{"compound": "AuAsS4", "space_group": "P-1", "system": "Au_S[0] center (site 3 of 4), 36-atom cell", "method": "HSE06+D3(BJ)", "theoretical energy gap between occupied and unoccupied states [eV]": 0.843, "net spin magnetisation per cell [μ_B]": 1, "max. atomic spin moment m_s [μ_B]": 0.224}
{"compound": "YbNi2Ge2", "space_group": "I4/mmm", "system": "(100) surface, 6.0 Å film", "method": "HSE06 hybrid DFT", "remark": "doubtful", "near-Fermi-level density of states (DOS, window half-width ≈ 0.2 eV) [states/eV per atom]": 0.429}
{"compound": "Cd5HgS3Se3", "space_group": "P3m1", "method": "r2SCAN meta-GGA", "unit-cell edge length a [Å]": 4.256, "lattice parameter c [Å]": 20.81}
{"compound": "Y2ZrN3", "space_group": "P-3m1", "method": "vdW-DF3-opt2", "near-Fermi-level density of states (DOS, window half-width ≈ 0.2 eV) [states/eV per atom]": 0.194}
{"compound": "V7Ge", "space_group": "I4/mmm", "method": "TM", "theoretical energy gap [eV]": 0.0}
{"compound": "CsRbH2Br3Cl", "space_group": "C2", "method": "SCAN+rVV10", "average volume per atom [Å³ per atom]": 31}
{"compound": "Sc4Au3In", "space_group": "R-3m", "method": "r2SCAN meta-GGA", "near-Fermi-level density of states (DOS, window half-width ≈ 0.2 eV) [states/eV per atom]": 0.666}
{"compound": "(100) CsRb2MgBr5 surface", "space_group": "Immm", "system": "5.2 Å film", "method": "EV93", "electron affinity [eV]": 1.7}
{"compound": "Ti2MoAl3", "system": "(100) film, about 8 Å thick (on the ordered crystal's own axes), with Ga for the outermost Al", "method": "DFT (PBEsol)", "near-Fermi-level density of states (DOS, window half-width ≈ 0.2 eV) [states/eV per atom]": 0.570}
{"compound": "La2Ni2Ga", "space_group": "Cmmm", "system": "neutral La vacancy, 30-atom cell, from the pure elements", "method": "DFT (PBEsol)", "ΔE_f [eV]": 3.2}
{"compound": "AgCuSn", "space_group": "F-43m", "system": "(110) surface, 10.7 Å film", "method": "HSE06 hybrid DFT", "theoretical energy gap [eV]": 0.0}
{"compound": "Ca2PtO4", "space_group": "Pbam", "method": "DFT (PBEsol)", "lowest zone-centre optic mode frequency (negative when imaginary) [1/cm]": 95.36}
{"compound": "Ca3SnPb2Hg3O6Cl6", "space_group": "Cm", "method": "MACE-MPA-0 (machine-learned potential)", "aggregate shear-wave velocity V_S [km/s]": 1.620, "Debye temperature from elastic wave velocities [K]": 194.4}
{"compound": "Rb2LiCrI6", "space_group": "P-3m1", "method": "r2SCAN meta-GGA", "net magnetization [μ_B/atom]": 0.3}
{"compound": "TaW2Mo5", "space_group": "P42/mmc", "method": "DFT (PBEsol)", "near-Fermi-level density of states (DOS, window half-width ≈ 0.4 eV) [states/eV per atom]": 0.492}
{"compound": "Nb24Te7Br", "space_group": "Pmmm", "system": "middle pair", "method": "r2SCAN+SOC", "near-Fermi-level density of states (DOS, window half-width ≈ 0.4 eV) [states/eV per atom]": 0.527}
{"compound": "Ru5Ni2", "space_group": "R-3m", "method": "DFT (PBEsol)", "remark": "without LO-TO splitting", "highest-frequency Γ mode without LO–TO splitting [1/cm]": 255}
{"compound": "Sr2N2I", "space_group": "P-1", "system": "La_Sr center, 1 in 12", "method": "DFT (PBEsol)", "remark": "doubtful: it relaxed to a cell whose proportions differ from the given one's by over 8%", "near-Fermi-level density of states (DOS, window half-width ≈ 0.4 eV) [states/eV per atom]": 0.369}
{"compound": "Sr3Pd4Sb4", "space_group": "Immm", "system": "Pd_i[0] center, 33-atom cell", "method": "r2SCAN+SOC", "near-Fermi-level density of states (DOS, window half-width ≈ 0.4 eV) [states/eV per atom]": 0.418}
{"compound": "(001) LaBrI2 surface", "space_group": "P21/m", "system": "15.0 Å film", "method": "WC", "VBM depth below vacuum [eV]": 6.6}
{"compound": "Ru3CuAl8", "space_group": "C2/m", "method": "DFT (PBEsol)", "average volume per atom [Å³ per atom]": 14}
{"compound": "β-MoB2", "space_group": "R-3m", "system": "Br substituting for B (site 1 of 2), 1 in 16", "method": "WC", "remark": "doubtful: it includes the strain energy of another functional's geometry", "substitution energy E_sub [eV]": 5.4}
{"compound": "PtNi2Ga", "space_group": "I-4m2", "system": "neutral Ni vacancy (site 1 of 2), 32-atom cell", "method": "HSE06 hybrid DFT", "near-Fermi-level density of states (DOS, window half-width ≈ 0.4 eV) [states/eV per atom]": 0.713}
{"compound": "Ce4S5O3", "space_group": "P-43m", "method": "DFT (PBEsol)", "remark": "doubtful: the cell and its end members may not have kept one structure", "mixing enthalpy with respect to Fm-3m CeO2 and Fm-3m CeS2 [meV per atom]": 374.5}